Calculated properties

LDA predicts that ReB2-type ruthenium diboride (ε = +2% along [0001], all other strain components zero) has an energy relative to the unstrained cell of 9.148 meV/atom and a uniaxial stress, positive in tension of 16.81 GPa.
HSE06 predicts that MgRuGa (Cmcm) has a formation energy of -0.36 eV/atom.
LDA predicts that cubic Mn$_{3}$Pb (Fm$\bar{3}$m) (remark: not the ground state; doubtful: it includes the strain energy of another functional's geometry) has a formation energy of 0.76 eV/atom.
LDA predicts that Hg3SnSeTe3 (P4/mmm) (remark: without LO-TO splitting) has a highest zone-center phonon frequency of 146 cm-1.
MACE-MPA-0 (machine-learned potential) predicts that orthorhombic yttrium indium oxide has a shear modulus (Hill average) of 55.90 GPa, a Young's modulus (Hill average) of 148.8 GPa, a Poisson's ratio (Hill average) of 0.331, a longitudinal speed of sound in a polycrystal of 5.963 km/s, a transverse speed of sound in a polycrystal of 2.994 km/s and an elastic Debye temperature of 420.8 K.
evGW0@r²SCAN predicts that rhombohedral ordered In$_{0.25}$Ga$_{0.75}$P$_{0.75}$As$_{0.25}$ (R3m) (constrained to the InGa$_{3}$P$_{3}$Sb lattice) has a calculated smallest direct gap of 0.916 eV.
evGW0@r²SCAN gives BaSrSb2O4Cl2 (Amm2) a calculated smallest direct gap of 4.918 eV.
r2SCAN gives hexagonal LaRh$_{3}$Al$_{2}$ (P6/mmm) a density of 7.970 g/cm³, a mean distance to the nearest neighbour of 2.620 Å, a lattice constant a of 5.673 Å, a lattice constant c of 3.749 Å and a mean distance from the Rh site to its 8 nearest neighbours of 2.663 Å.
PBEsol gives rhombohedral CaSb$_{2}$SnO$_{6}$ (R3) a bulk modulus of 37 GPa.
r²SCAN+SOC gives rhombohedral ordered K$_{0.5}$Na$_{0.5}$BaBr$_{3}$ (R3) (under biaxial strain of +0.75% in the (0001) plane) an energy relative to the unstrained cell of 0.297 meV/atom and a mean in-plane stress, positive in tension of 0.161 GPa.
optB86b-vdW predicts that Ga2AlP3 (C222) has a calculated smallest direct gap of 1.651 eV.
DD-r²SCANH predicts that chalcostibite CuSbS2 (Pnma) (+3% uniaxial strain along [100]) has a calculated band gap of 1.43 eV. Measurements on unstrained CuSbS2 (Pnma) find a band gap of 1.5 eV (approximate).